Computed values

tetragonal Gd3Li2Rb4H11 in I4mm / DFT-PBE / density: 3.42 g/cm³ / energy above competing phases: 54 meV/atom / cohesive energy: 2.50 eV/atom / states at Fermi level: 0.24 per eV per atom
triclinic Fe5F14 in P-1 / r2SCAN+U / density: 3.79 g/cm³ / energy above competing phases: 34 meV/atom
tetragonal TlNi2Ge2 in I4/mmm / r2SCAN+rVV10 / density: 8.38 g/cm³ / energy above competing phases: 292 meV/atom / cohesive energy: 3.99 eV/atom / states at Fermi level: 0.48 per eV per atom
Ti9N in C2/m / DFT-r2SCAN / density: 4.62 g/cm³ / energy above competing phases: 36 meV/atom / cohesive energy: 5.10 eV/atom / states at Fermi level: 0.79 per eV per atom
trigonal SnSr2Tl2S4 in P-3m1 / r2SCAN+rVV10 / density: 5.53 g/cm³ / energy above competing phases: 49 meV/atom / cohesive energy: 4.02 eV/atom
orthorhombic InCsBr2 in Cmcm / DFT-r2SCAN / density: 4.40 g/cm³ / energy above competing phases: 41 meV/atom / cohesive energy: 2.81 eV/atom
tetragonal CoK3O2 in P42/mnm / r2SCAN+U / density: 2.69 g/cm³
CsCl-type HgLa / DFT-PBEsol / density: 9.97 g/cm³ / states at Fermi level: 1.25 per eV per atom
orthorhombic BiMgNa in Pnma / DFT-r2SCAN / density: 5.08 g/cm³ / energy above competing phases: 12 meV/atom / cohesive energy: 2.21 eV/atom
CaAgSeF in P4/nmm / DFT-r2SCAN / density: 5.56 g/cm³ / energy above competing phases: 21 meV/atom / cohesive energy: 4.29 eV/atom
orthorhombic Os2W2Ti2Si3 in Ima2 / DFT-PBE / density: 11.76 g/cm³ / cohesive energy: 6.97 eV/atom / states at Fermi level: 0.24 per eV per atom
rhombohedral HfNiF6 in R-3 / r2SCAN+U / density: 5.16 g/cm³ / energy above competing phases: 13 meV/atom
hexagonal CoV2B6 in P6/mmm / DFT-r2SCAN / density: 5.51 g/cm³ / energy above competing phases: 76 meV/atom / cohesive energy: 6.21 eV/atom / states at Fermi level: 0.23 per eV per atom
triclinic Sn2BeBaS6 in P1 / r2SCAN+rVV10 / density: 3.98 g/cm³ / energy above competing phases: 55 meV/atom / cohesive energy: 4.19 eV/atom
monoclinic Ta5B3N in P21/m / DFT-r2SCAN / density: 14.69 g/cm³ / energy above competing phases: 48 meV/atom / cohesive energy: 7.90 eV/atom / states at Fermi level: 0.24 per eV per atom
RbIO4 in I41/a / DFT-PBE / density: 3.69 g/cm³ / cohesive energy: 3.11 eV/atom; vs lab value: density = 3.92 g/cm³
orthorhombic CoZnCsF6 in Imma / r2SCAN+U / density: 4.45 g/cm³
rhombohedral Sn2InCuLi3 in R3m / DFT-r2SCAN / density: 5.24 g/cm³ / energy above competing phases: 100 meV/atom / cohesive energy: 2.74 eV/atom / states at Fermi level: 0.18 per eV per atom
ZrNbRu2 in Fm-3m / DFT-r2SCAN / density: 9.72 g/cm³ / cohesive energy: 6.63 eV/atom / states at Fermi level: 0.78 per eV per atom
YBe2F7 in C2/m / DFT-r2SCAN / density: 1.98 g/cm³ / energy above competing phases: 87 meV/atom / cohesive energy: 5.60 eV/atom
monoclinic SnTlSbSe3 in C2/m / r2SCAN+rVV10 / density: 6.87 g/cm³ / energy above competing phases: 10 meV/atom / cohesive energy: 3.20 eV/atom
tetragonal Th3Bi2O8I2 in I4/mmm / r2SCAN+rVV10 / density: 8.93 g/cm³ / energy above competing phases: 15 meV/atom / cohesive energy: 6.30 eV/atom
triclinic VCoO3 in P-1 / r2SCAN+U / density: 5.21 g/cm³ / energy above competing phases: 15 meV/atom
triclinic AlCuP2Se6 in P1 / r2SCAN+rVV10 / density: 4.48 g/cm³ / energy above competing phases: -17 meV/atom / cohesive energy: 3.48 eV/atom